Calculated properties

Crystal	Symmetry	System	Theory	Remark	Result
monoclinic CaTe2O5	P21/c	nitrogen-for-oxygen substitution, atomic position 4e: 0.2, 0.52, 0.85	HSE06 hybrid DFT	further charges may be stable	(2+/3+) CTL above the VBM 0.20 eV; (2+/3+) CTL below the CBM 4.51 eV; (+/2+) CTL above the VBM 1.09 eV; (+/2+) CTL below the CBM 3.63 eV; (−/+) CTL above the VBM 1.55 eV; (−/+) CTL below the CBM 3.16 eV
La2AgP2O	C2/m	Cl on O's site	r2SCAN with HSE06 band edges	further charges may be stable	(0/+) CTL above the VBM 0.57 eV; donor ionization energy (0/+) 0.01 eV
AcCl3	P63/m	interstitial Ac	r2SCAN+rVV10 with HSE06 band edges	-	(2+/3+) CTL above the VBM 5.07 eV; (2+/3+) CTL below the CBM 1.30 eV; (+/2+) CTL above the VBM 5.22 eV; (+/2+) CTL below the CBM 1.15 eV; (0/+) CTL above the VBM 5.89 eV; donor ionization energy (0/+) 0.48 eV
orthorhombic CaYCuTeSe2	Cmcm	lithium-for-calcium substitution	HSE06 hybrid DFT	-	acceptor ionization energy (−/0) 0.03 eV; (−/0) CTL below the CBM 1.44 eV
monoclinic ZnGeAsP	Cc	hydrogen interstitial defect	HSE06 hybrid DFT	-	(−/+) CTL above the VBM 1.04 eV; (−/+) CTL below the CBM 0.57 eV
tetragonal BeAl2SiN4	I-42m	silicon monovacancy	r2SCAN with HSE06 band edges	-	(4−/3−) CTL above the VBM 4.57 eV; (4−/3−) CTL below the CBM 0.12 eV
monoclinic HgZnS2	Cm	mercury monovacancy, at (0, 0, 0), Wyckoff 2a	HSE06 hybrid DFT	further charges may be stable	(2+/4+) CTL above the VBM 0.12 eV; (2+/4+) CTL below the CBM 1.40 eV; (0/2+) CTL above the VBM 0.58 eV; (0/2+) CTL below the CBM 0.95 eV; (2−/0) CTL above the VBM 0.71 eV; (2−/0) CTL below the CBM 0.81 eV
Ca2Sn	Pnma	In on Sn's site	r2SCAN with HSE06 band edges	-	acceptor ionization energy (−/0) 0.09 eV; (−/0) CTL below the CBM 0.31 eV